At the MACE-MPA-0 (machine-learned potential) level, YRhAuCu (space group Pmmm, #47) shows a Hill-averaged shear modulus G_H of 48.98 GPa, a Hill Young's modulus E_H of 130.3 GPa, a VRH Poisson's ratio of 0.330, a longitudinal sound speed in the polycrystalline material of 4.223 km/s, an aggregate shear-wave velocity V_S of 2.129 km/s and a Debye temperature Θ_D from the average sound velocity of 274.4 K.